Computed values

Within HSE06 on r²SCAN geometries, Mn substituting for Ga at an a-type threading edge dislocation (TED) in hexagonal GaN (P63mc) (Burgers vector 1/3⟨11-20⟩, line along [0001], glide plane (1-100), core structure: 8 ring, one defect per 10.4 Å of line) (remark: the same calculation in r2SCAN missed its lab check in Si; the clean core has a lower form, which was corrected for) is found to have a defect–dislocation binding energy at EF = EV + 0.65 eV, positive for attraction of 1.85 eV and a defect–dislocation binding energy at EF = EV + 2.84 eV, positive for attraction of 1.38 eV.